DFT results

According to optPBE-vdW, Ag substituting for Cu (site 2 of 3) in TiCuAl (space group Amm2) (1 in 12) (remark: doubtful: it includes the strain energy of another functional's geometry) has a substitution energy of 0.69 eV.

According to r2SCAN+SOC, the S_{N} defect in Ga₂Ti₃N (space group #213) (sublattice concentration 1/4) has a substitution energy of 0.76 eV.

At the r2SCAN+D3(BJ) level, the Se_{O} defect (6-fold site) in TaLi₇O₆ (space group #146) (sublattice concentration 1/24) shows a substitution energy of 4.42 eV.

At the DFT-r2SCAN level, the Br_{Te} defect (site 2 of 2) in ScTe (scandium monotelluride) (space group #194) (sublattice concentration 1/16) shows a substitution energy of 0.80 eV.

According to DFT-r2SCAN, the Ru_{Mg} defect in rocksaline MoMgN₂ (sublattice concentration 1/8) has a substitution energy of 4.95 eV.

At the DFT-r2SCAN level, the Sr_{La} defect in Ni₂La₂GeAs (space group #187) (sublattice concentration 1/8) shows a substitution energy of 0.97 eV.

At the DFT-HSE06 level, the As_{S} defect (site 2 of 4) in Bi₄SnS₇ (space group #164) (sublattice concentration 1/21) (remark: doubtful: it includes the strain energy of another functional's geometry) shows a substitution energy of 1.20 eV.

According to DFT (LDA), the Te_{As} defect (site 1 of 2) in Al₂PAs (space group #21) (sublattice concentration 1/12) (remark: doubtful: it includes the strain energy of another functional's geometry) has a substitution energy of 0.90 eV.

According to DFT (LDA), the Bi_{Nb} defect in palmierite-type Nb₂Ba₃O₈ (sublattice concentration 1/4) (remark: doubtful: it includes the strain energy of another functional's geometry) has a substitution energy of 8.56 eV.

At the DFT-r2SCAN level, the Ni_{N} defect in CN (space group #58) (sublattice concentration 1/24) shows a substitution energy of 4.05 eV.

At the vdW-DF2 level, the Ni_{Fe} defect in CoFe₃Nb₂ (space group #166) (sublattice concentration 1/12) (remark: doubtful: it includes the strain energy of another functional's geometry) shows a substitution energy of -0.26 eV.

According to DFT-r2SCAN, S substituting for Sb in AuSnSb (space group P213) (1 in 8) has a substitution energy of -0.24 eV.

According to LAK, Ba substituting for K (next to 3 As, 6 K and 1 P) in K4ZnAsP (space group R3m) (1 in 16) (remark: doubtful: it includes the strain energy of another functional's geometry) has a substitution energy of -0.07 eV.

At the MS-B86bl level, the Pb_{Al} defect (next to 6 Al, 3 Hf and 3 Nb) in Al₂NbHf₃C₂ (space group #156) (sublattice concentration 1/8) (remark: doubtful: it includes the strain energy of another functional's geometry) shows a substitution energy of 0.26 eV.

According to PET-MAD-S 1.6 (machine-learned potential), the Hf_{Zr} defect (site 3 of 3) in RuZr₅ (space group #123) (sublattice concentration 1/20) has a substitution energy of 0.05 eV.

According to DFT-PBEsol, the Lu_{Ba} defect in TaLaBa₂O₆ (space group #148) (sublattice concentration 1/8) has a substitution energy of 1.39 eV.